Crystal & Symmetry & Method & Remark & Result \\
\hline
Li3NdTb2Se6 & C2/m & HSE06 & 4f levels left out & calculated bandgap energy 2.24 eV \\
CsRb2NpF6 & C2/m & r2SCAN & - & Np atomic magnetic moment μ(Np) 3.43 Bohr magnetons \\